First-principles data

BaFeTeO6(11-20) surface (space group P312, No. 149), film 10.2 angstroms in thickness
functional: PBEsol
ionization potential: 6.02 eV

VSe2 (space group P-6m2, No. 187), two-dimensional (2D) nanosheet, 1L
functional: optB88-vdW
ionization potential: 5.71 eV

AuHS (space group Aem2), sheet, 1 layer
functional: r²SCAN+D3(BJ)
ionization potential: 4.68 eV

Pb2SnS2Te (space group P-3m1), (10-10) surface, 3.7 Å film
functional: HSE06
remark: doubtful: the cell's symmetry or starting geometry may have kept it from a lower structure
ionization potential: 4.18 eV